When an O atom (bonded to 4 Hf at 2.09 to 2.24 Å; 4.1 Å into the monoclinic HfO2(001) from the electrode's outer plane) in a stack of TiN(111)–monoclinic HfO<sub>2</sub>(001)–TiN(111) sandwich structure is calculated with DFT-r2SCAN (remark: one small model of the interface), the Bader charge of O (ground state) is -1.38 e and the gain of electrons on the atom with a core hole (in the bands within about 1 eV of the Fermi level) is 0.00.
We ran r2SCAN on r2SCAN+rVV10 geometries on a surface O atom (bonded to Si, and to Si of the adsorbate; 0.9 Å below the adsorbate-free surface's top heavy atom) beside reacted SiHMe3 (split into C3H9Si (on O) and H (on Si)) on amorphous SiO<sub>2</sub> after drying, with 1.4 free OH/nm² and exposed, strained Si centers (surface concentration Γ = 0.69 nm⁻²) (remark: one small patch, and a learned potential made the glass; the surface is metastable, as it has a lower form; other products may be lower) and found that its Bader charge of O (ground state) is -1.63 e and its Bader charge of O (with the core hole, counting its charge) is -0.91 e.
We ran DFT-r2SCAN on a Cl–vacancy defect pair (Cl<sub>O</sub>–V<sub>O</sub>) in m-zirconium dioxide (q = +3, 3-fold coordinated O site, host O–Zr bond lengths 2.05–2.16 Å) and found that its Bader charge of O (one atom 4.0 Å from the defect's centre) is -1.33 e, its Bader charge of O (one atom 4.1 Å from the defect's centre) is -1.31 e, its Bader charge of O (one atom 4.2 Å from the defect's centre) is -1.33 e and its Bader charge of O (one atom 4.8 Å from the defect's centre) is -1.33 e.
When an Ag dopant on a Hf site (Ag<sub>Hf</sub>) in monoclinic hafnia (charge state -3) is calculated with DFT-r2SCAN, the Bader charge of O (one atom 2.3 Å from the defect's centre, the lower in value of 2 sorts there) is -1.30 e, the Bader charge of O (mean over 2 atoms 2.3 Å from the defect's centre, the higher in value of 2 sorts there) is -1.23 e, the Bader charge of O (one atom 2.4 Å from the defect's centre) is -1.30 e, the Bader charge of O (mean over 2 atoms 2.5 Å from the defect's centre, the lower in value of 2 sorts there) is -1.32 e, the Bader charge of O (one atom 2.5 Å from the defect's centre, the higher in value of 2 sorts there) is -1.25 e and the Bader charge of Hf (mean over 2 atoms 3.3 Å from the defect's centre) is 2.63 e.
We ran r2SCAN on r2SCAN+rVV10 geometries on a surface O atom (bonded to H and In, and to Al of the adsorbate; 0.4 Å above the adsorbate-free surface's top heavy atom) beside the adsorbed product of the step O-AlMeCl* + H2O → O-AlCl(OH)* + CH4 (earlier: AlMe2Cl monomer binds at O-H and loses Me as CH4) on a-InGaZnO<sub>4</sub> functionalized with OH at 6.9 groups/nm² (surface concentration Γ = 0.86 nm⁻²) (remark: one small patch, and a learned potential made the glass; the surface is metastable, as it has a lower form; the product may have lower forms) and found that its Bader charge of O (ground state) is -1.42 e and its Bader charge of O (with the core hole, counting its charge) is -0.88 e.
We ran DFT-r2SCAN on a Pb dopant on an Al site (Pb<sub>Al</sub>) in corundum (aluminum oxide) (charge -1, atom: O with 3 Al at 1.78 to 1.89 Å, 1 Pb at 2.19 Å and 1 O at 2.28 Å, 2.2 Å from the defect) and found that its Bader charge of O (ground state) is -1.60 e and its change in the Bader charge of O (from the perfect crystal) is 0.07 e.
When an O atom (in ClMoO2; bonded to Mo, and to La of the surface; one of 2 alike) of the adsorbed product of the step MoO2Cl2 → MoO2Cl* + Cl* on bare h-La<sub>2</sub>O<sub>3</sub>(0001) (surface concentration Γ = 0.83 nm⁻²) is calculated with r2SCAN on r2SCAN+rVV10 geometries (remark: the product may have lower forms; a little less sure, as it converged slowly), the Bader charge of O (with the core hole, counting its charge) is -0.65 e and the adsorbate's gain of Bader electrons with the core hole (which overstates the charge transfer) is 0.36.
We ran r2SCAN on r2SCAN+rVV10 geometries on an O atom (in C3NiO3; bonded to C; O-C 1.14 Å) of the adsorbed product of the step Ni(CO)4 → Ni(CO)3* + CO* on uncovered (0001) face of ruthenium (surface concentration Γ = 0.99 nm⁻²) (remark: the product may have lower forms) and found that its Bader charge of O (ground state) is -1.12 e, its Bader charge of O (with the core hole, counting its charge) is -0.72 e and its adsorbate's gain of Bader electrons with the core hole (which overstates the charge transfer) is 0.90.